Calculated properties

Within r²SCAN+rVV10, PaHTeS [R3m, no. 160] is found to have an electric field gradient V_zz at Te of -1.68 ×10²¹ V/m², a quadrupole asymmetry parameter for tellurium of 0.00, an electric field gradient V_zz at S of 0.62 ×10²¹ V/m², a quadrupole asymmetry parameter for sulfur of 0.00, a magnitude of e²qQ/h at the S site of 1.03 MHz and a highest-frequency S NQR line of 0.516 MHz.
Within r2SCAN, KSrPd₄ [F-43m, no. 216] is found to have an electric field gradient V_zz at K of 0.00 ×10²¹ V/m², an electric field gradient V_zz at Sr of 0.00 ×10²¹ V/m², an electric field gradient V_zz at Pd of -9.11 ×10²¹ V/m², a quadrupole asymmetry parameter for palladium of 0.00, a magnitude of e²qQ/h at the Pd site of 145 MHz and a highest-frequency Pd NQR line of 43.6 MHz.
Within r²SCAN+rVV10, HgBiSb [I4mm, no. 107] is found to have an electric field gradient V_zz at Bi of 5.60 ×10²¹ V/m², a quadrupole asymmetry parameter for bismuth of 0.00, a magnitude of e²qQ/h at the Bi site of 57.1 MHz, a highest-frequency Bi NQR line of 9.52 MHz, an electric field gradient V_zz at Sb of -8.10 ×10²¹ V/m² and a quadrupole asymmetry parameter for antimony of 0.00.
RbAg₃Te₂ [C2/m, no. 12] was studied in r²SCAN+rVV10, where its electric field gradient V_zz at Rb equals -1.33 ×10²¹ V/m², its quadrupole asymmetry parameter for rubidium equals 0.14, its magnitude of e²qQ/h at the Rb site equals 4.31 MHz and its highest-frequency Rb NQR line equals 2.16 MHz.
LiAcCl₄ [I4₁/a, no. 88] was studied in r²SCAN+rVV10, where its electric field gradient V_zz at Li equals 0.058 ×10²¹ V/m², its quadrupole asymmetry parameter for lithium equals 0.00, its magnitude of e²qQ/h at the Li site equals 0.057 MHz, its highest-frequency Li NQR line equals 0.028 MHz, its electric field gradient V_zz at Ac equals -7.13 ×10²¹ V/m² and its quadrupole asymmetry parameter for actinium equals 0.00.
Within r²SCAN+rVV10, Ac₄Ir₂S [R-3m, no. 166] is found to have an electric field gradient V_zz at S of -0.54 ×10²¹ V/m², a quadrupole asymmetry parameter for sulfur of 0.00, a magnitude of e²qQ/h at the S site of 0.911 MHz and a highest-frequency S NQR line of 0.456 MHz.
Within r2SCAN, Fe₆GaSi [P4/mmm, no. 123] is found to have an electric field gradient V_zz at Ga of -1.45 ×10²¹ V/m², a quadrupole asymmetry parameter for gallium of 0.00, a magnitude of e²qQ/h at the Ga site of 6.00 MHz, a highest-frequency Ga NQR line of 3.00 MHz, an electric field gradient V_zz at Si of -0.24 ×10²¹ V/m² and a quadrupole asymmetry parameter for silicon of 0.00.
CaSc₄Sb₅ [Immm, no. 71] was studied in r²SCAN+rVV10, where its electric field gradient V_zz at Ca equals -1.50 ×10²¹ V/m², its quadrupole asymmetry parameter for calcium equals 0.04, its magnitude of e²qQ/h at the Ca site equals 1.48 MHz and its highest-frequency Ca NQR line equals 0.316 MHz.
Within r2SCAN, Nd₆Pd₁₃Zn₄ [Im-3m, no. 229] is found to have an electric field gradient V_zz at Zn of 7.78 ×10²¹ V/m², a quadrupole asymmetry parameter for zinc of 0.00, a magnitude of e²qQ/h at the Zn site of 23.0 MHz and a highest-frequency Zn NQR line of 6.89 MHz.
Within r2SCAN, MgAg7Zn5 [Imm2] is found to have an electric field gradient V_zz at Mg of 0.38 ×10²¹ V/m², a quadrupole asymmetry parameter for magnesium of 0.46, a magnitude of e²qQ/h at the Mg site of 1.82 MHz and a highest-frequency Mg NQR line of 0.527 MHz.
high-pressure rhombohedral potassium chlorate was studied in r2SCAN, where its electric field gradient V_zz at K equals 0.86 ×10²¹ V/m², its quadrupole asymmetry parameter for potassium equals 0.00, its magnitude of e²qQ/h at the K site equals 1.25 MHz, its highest-frequency K NQR line equals 0.625 MHz, its electric field gradient V_zz at Cl equals -29.2 ×10²¹ V/m² and its quadrupole asymmetry parameter for chlorine equals 0.00.
Within r2SCAN, Y₆Pd₁₃Ga₄ [Im-3m, no. 229] is found to have an electric field gradient V_zz at Y of 1.61 ×10²¹ V/m², a quadrupole asymmetry parameter for yttrium of 0.00, an electric field gradient V_zz at Ga of 9.28 ×10²¹ V/m², a quadrupole asymmetry parameter for gallium of 0.00, a magnitude of e²qQ/h at the Ga site of 38.4 MHz and a highest-frequency Ga NQR line of 19.2 MHz.